Computed values

monoclinic Ag2Al2SeS3 in C2 by r2SCAN → Hill shear modulus 19.45 GPa, VRH Young's modulus 53.21 GPa, ΔH_mix relative to AgAlS2 (I-42d) and AgAlSe2 (I-42d) 3.375 meV per atom, ν (Hill average) 0.368, polycrystalline longitudinal sound velocity 4.707 km s⁻¹, speed of sound (shear waves, polycrystal) 2.150 km s⁻¹
orthorhombic WPd7Pt in Imm2 by EAM (force field) → Hill shear modulus 44.66 GPa, VRH Young's modulus 124.2 GPa, ω_max(Γ) of the simulation cell 186.2 1/cm, ΔH_mix relative to WPt8 (I4/mmm) and WPd8 (I4/mmm) 11.03 meV per atom, ν (Hill average) 0.391, polycrystalline longitudinal sound velocity 4.255 km s⁻¹
tetragonal BaSc4Al5 in P4/mmm by PET-MAD-S 1.6 (machine-learned potential) → Hill shear modulus 36.30 GPa, VRH Young's modulus 90.57 GPa, elastic stiffness constant C11 72.72 GPa, elastic stiffness constant C12 50.29 GPa, elastic stiffness constant C13 50.95 GPa, elastic stiffness constant C33 92.22 GPa
tetragonal Hf3Ru2Pd in P4/mmm by PET-OMAD-S (machine-learned potential) → Hill shear modulus 66.40 GPa, VRH Young's modulus 177.0 GPa, elastic stiffness constant C11 289.8 GPa, elastic stiffness constant C12 101.4 GPa, elastic stiffness constant C13 142.8 GPa, elastic stiffness constant C33 235.3 GPa